one palladium atom incorporated on the aluminum sublattice in the outermost plane of the aluminum-terminated (100) face of RuAl by r2SCAN+rVV10 on rescaled rev-vdW-DF2 geometries (remark: the same calculation in rev-vdW-DF2 missed its lab check on pure metals) -> E_sub (Pd replacing Al, solid Pd and Al as references) 1.50 eV, E_segr from a like site at 5.8 Å depth to this site (negative if exothermic) -1.00 eV
substitutional Al at the Si site 4.4 Å below the Co/Si-terminated CoSi(100) surface by rev-vdW-DF2 (remark: this method missed its lab check on pure metals; the clean slab may be magnetic) -> E_sub (Al replacing Si, solid Al and Si as references) 0.04 eV
N_Nb in NbSi2(10-12) (Si-terminated, site depth 0.7 Å), nitrogen relaxes away from the ideal site by RPBE on rescaled rev-vdW-DF2 geometries (remark: the same calculation in rev-vdW-DF2 missed its lab check on pure metals; metastable, as a structure with a displaced host atom lies lower) -> substitution energy of N for Nb (N referenced to gas-phase NH3 minus 3/2 H2, Nb to solid Nb) 3.52 eV, E_segr from a like site at 4.1 Å depth to this site (negative if exothermic) -1.90 eV
Cu in place of one Ta atom 4.6 Å below the Ta(110) surface by r2SCAN+rVV10 on rescaled rev-vdW-DF2 geometries (remark: the same calculation in rev-vdW-DF2 missed its lab check on pure metals) -> E_sub (Cu replacing Ta, solid Cu and Ta as references) 0.71 eV
P in place of one Si atom in the top plane of the Si-terminated PtSi(011) surface, axes b < a < c by rev-vdW-DF2 (remark: this method missed its lab check on pure metals) -> substitution energy of P for Si (P referenced to gas-phase PH3 minus 3/2 H2, Si to solid Si) -0.31 eV, E_segr from a like site at 5.1 Å depth to this site (negative if exothermic) -0.96 eV
Pd in place of one Ru atom 2.1 Å below the Ru(0001) surface by BEEF-vdW on rescaled rev-vdW-DF2 geometries (remark: the same calculation in rev-vdW-DF2 missed its lab check on pure metals) -> E_sub (Pd replacing Ru, solid Pd and Ru as references) 0.81 eV, E_segr from a like site at 4.2 Å depth to this site (negative if exothermic) 0.30 eV
C in place of one Si atom 1.4 Å below the Si-terminated NiSi2(111) surface, C relaxes off the site by r2SCAN+rVV10 on rescaled rev-vdW-DF2 geometries (remark: the same calculation in rev-vdW-DF2 missed its lab check on pure metals; metastable, as a structure with a displaced host atom lies lower) -> substitutional incorporation energy (C supplied by gaseous CH4 minus 2 H2, displaced Si going to crystalline Si) 5.13 eV
Ni in place of one Ru atom 4.2 Å below the Ru/Si-terminated CsCl-type RuSi(110) surface by rev-vdW-DF2 (remark: this method missed its lab check on pure metals) -> E_f(Ni_Ru) referenced to solid Ru and FM bulk Ni 1.00 eV
one ruthenium atom incorporated on the silicon sublattice in the outermost plane of the silicon-terminated (110) face of Mo3Si by r2SCAN+rVV10 on rescaled rev-vdW-DF2 geometries (remark: the same calculation in rev-vdW-DF2 missed its lab check on pure metals) -> E_sub (Ru replacing Si, solid Ru and Si as references) 2.56 eV, E_segr from a like site at 3.2 Å depth to this site (negative if exothermic) 0.64 eV
Ni replacing one Si atom in the outermost atomic layer of the Si-terminated (112) surface of tetragonal MoSi2, nickel relaxes away from the ideal site by RPBE on rescaled rev-vdW-DF2 geometries (remark: the same calculation in rev-vdW-DF2 missed its lab check on pure metals) -> E_f(Ni_Si) referenced to solid Si and FM bulk Ni 0.67 eV, E_segr from a like site at 4.4 Å depth to this site (negative if exothermic) -1.04 eV
substitutional Mo at the Al site 4.1 Å below the Al/Co-terminated CoAl(110) surface by r2SCAN+rVV10 on rescaled rev-vdW-DF2 geometries (remark: the same calculation in rev-vdW-DF2 missed its lab check on pure metals; the slab may have a lower magnetic state) -> E_sub (Mo replacing Al, solid Mo and Al as references) 2.03 eV
Pt_Co defect at a site 1.9 Å under the (0001) surface of ferromagnetically ordered Co by BEEF-vdW on rescaled rev-vdW-DF2 geometries (remark: the same calculation in rev-vdW-DF2 missed its lab check on pure metals) -> reaction energy for substituting Pt for Co, consuming solid Pt and forming ferromagnetic solid Co 0.07 eV, E_segr from a like site at 4.0 Å depth to this site (negative if exothermic) 0.16 eV
Ga replacing one Ni atom in the topmost atomic layer of the Ni-terminated (100) surface of δ-Ni2Si, indexed with b < a < c by RPBE on rescaled rev-vdW-DF2 geometries (remark: the same calculation in rev-vdW-DF2 missed its lab check on pure metals; the clean slab may be magnetic) -> Ga_Ni defect formation energy with chemical potentials from gas-phase GaH3 minus 3/2 H2 for Ga and the ferromagnetic elemental solid for Ni -1.34 eV
N in place of one Ti atom 0.2 Å below the TiN(100) surface, nitrogen relaxes away from the ideal site by r2SCAN+rVV10 on rescaled rev-vdW-DF2 geometries (remark: the same calculation in rev-vdW-DF2 missed its lab check on pure metals; metastable, as the impurity lies over 1 eV lower away from the site) -> substitution energy of N for Ti (N referenced to gas-phase NH3 minus 3/2 H2, Ti to solid Ti) 6.89 eV
N in place of one Ni atom 4.0 Å below the Ni/Si-terminated NiSi(111) surface, axes b < a < c, N relaxes off the site by rev-vdW-DF2 (remark: this method missed its lab check on pure metals) -> N_Ni defect formation energy with chemical potentials from gas-phase NH3 minus 3/2 H2 for N and the ferromagnetic elemental solid for Ni 2.29 eV
Mg in place of one Al atom 2.5 Å below the Al/Sc-terminated Al3Sc(111) surface by BEEF-vdW on rescaled rev-vdW-DF2 geometries (remark: the same calculation in rev-vdW-DF2 missed its lab check on pure metals) -> E_sub (Mg replacing Al, solid Mg and Al as references) 0.67 eV, E_segr from a like site at 4.9 Å depth to this site (negative if exothermic) 0.07 eV
O in place of one W atom 1.5 Å below the W(100) surface, O relaxes off the site by rev-vdW-DF2 (remark: this method missed its lab check on pure metals; metastable, as a structure with a displaced host atom lies over 1 eV lower) -> formation energy of substitutional O on the W site relative to H2O(g) − H2(g) and W(s) 0.66 eV, E_segr from a like site at 4.6 Å depth to this site (negative if exothermic) -2.59 eV
substitutional C at a lattice site 4.6 Å below the stepped Ir(211) surface, carbon relaxes away from the ideal site by BEEF-vdW on rescaled rev-vdW-DF2 geometries (remark: the same calculation in rev-vdW-DF2 missed its lab check on pure metals) -> substitutional incorporation energy (C supplied by gaseous CH4 minus 2 H2, displaced Ir going to crystalline Ir) 4.25 eV
substitutional W at a site 1.2 Å below the Cu(110) surface by rev-vdW-DF2 (remark: this method missed its lab check on pure metals) -> E_sub (W replacing Cu, solid W and Cu as references) 2.10 eV, E_segr from a like site at 3.7 Å depth to this site (negative if exothermic) 0.04 eV
substitutional Mo at a site 2.3 Å below the Pd(111) surface by RPBE on rescaled rev-vdW-DF2 geometries (remark: the same calculation in rev-vdW-DF2 missed its lab check on pure metals) -> E_sub (Mo replacing Pd, solid Mo and Pd as references) -1.29 eV, E_segr from a like site at 4.5 Å depth to this site (negative if exothermic) -0.17 eV
H in place of one Al atom 2.2 Å below the Al/Ir-terminated IrAl(110) surface, H sits at the side of the vacancy, whose formation is included by r2SCAN+rVV10 on rescaled rev-vdW-DF2 geometries (remark: the same calculation in rev-vdW-DF2 missed its lab check on pure metals) -> substitution energy (H taken from gaseous ½ H2, Al returned to solid Al) 2.98 eV, E_segr from a like site at 4.4 Å depth to this site (negative if exothermic) 0.05 eV
Si in place of one N atom 4.8 Å below the N-terminated ε-TaN(10-11) surface by RPBE on rescaled rev-vdW-DF2 geometries (remark: the same calculation in rev-vdW-DF2 missed its lab check on pure metals) -> substitution energy (Si taken from solid Si, N returned to gaseous NH3 minus 3/2 H2) 4.93 eV
one In-for-Si substitution 4.5 Å deep in CoSi2(111) with Si termination by BEEF-vdW on rescaled rev-vdW-DF2 geometries (remark: the same calculation in rev-vdW-DF2 missed its lab check on pure metals; the thin clean slab is slightly more stable with its upper planes slid) -> substitution energy of In for Si (In referenced to gas-phase InH3 minus 3/2 H2, Si to solid Si) 0.06 eV, E_segr from a like site at 6.1 Å depth to this site (negative if exothermic) -0.01 eV
substitutional Mg at a site 2.2 Å below the Rh(111) surface by RPBE on rescaled rev-vdW-DF2 geometries (remark: the same calculation in rev-vdW-DF2 missed its lab check on pure metals) -> E_sub (Mg replacing Rh, solid Mg and Rh as references) -0.96 eV, E_segr from a like site at 4.3 Å depth to this site (negative if exothermic) -0.37 eV